First-principles data

CaPb2O2Cl2 (C2/m), sheet, 1 layer
functional: rVV10
energy of cleavage: 0.41 J m-2

SrMgSi (No. 62)
functional: HSE12s
calculated minimum direct energy gap: 0.354 eV

BaZnGa2Al (No. 119), neutral native aluminum interstitial (Al_i), 25-atom cell, from the pure elements
functional: PBEsol
energy of formation: 2.21 eV

SrLaSi4 (I-4m2), (100) surface, 6.6 Å film
functional: r²SCAN
electronic DOS in a window of about ±0.2 eV centered on the Fermi energy: 0.389 states/eV per atom

TiNbCo5Al (No. 25)
functional: N12
electronic DOS in a window of about ±0.4 eV centered on the Fermi energy: 0.865 states/eV per atom

TaCuGe (Pnma), neutral Ta-on-Cu antisite, 24-atom cell, from the pure elements
functional: LDA
remark: doubtful: it includes the strain energy of another functional's geometry
energy of formation: 0.64 eV

ordered Sn0.4Ge0.6 (No. 80), neutral native germanium interstitial (Ge_i), 30-atom cell
functional: optPBE-vdW
electronic DOS in a window of about ±0.4 eV centered on the Fermi energy: 0.185 states/eV per atom

RbNbCl6 (No. 166), selenium at the chlorine position (Se_Cl), 1 in 24
functional: r²SCAN
net spin magnetic moment per cell: 1.001 Bohr magnetons
maximum atom-resolved spin moment: 0.484 Bohr magnetons

Ba2LaRuO6 (No. 2), radium at the lanthanum position (Ra_La), 1 in 4
functional: N12
remark: not the ground state; doubtful: differences from other cells or methods may come from unequal k-meshes, smearings or other settings
maximum atom-resolved spin moment: 1.809 Bohr magnetons

CsLiSnCl6 (No. 149), (11-20) face, 13.0 Å film
functional: r²SCAN
γ_surf: 0.23 J m-2

TiAu2Al (No. 225), (110) face, 11.3 Å film
functional: PBEsol
γ_surf: 1.45 J m-2

Co3B (No. 62), (100) face, 5.1 Å film
functional: MACE-MPA-0 (machine-learned potential)
γ_surf: 2.76 J m-2

MgPt5Sn (P4/mmm), neutral Pt-on-Mg antisite, 28-atom cell, from the pure elements
functional: PBEsol
energy of formation: 2.35 eV

La2YNi2B2N3 (I4/mmm)
functional: r²SCAN
lattice parameter a: 3.680 Å
lattice constant c: 19.73 Å

Hf2NbCN2 (No. 107), (100) face, 9.5 Å film
functional: HSEsol
work function φ: 3.26 eV

Cu3SbS4 (Pmn21), In substituting for Sb, 1 in 4
functional: PBEsol
substitution energy E_sub: -1.15 eV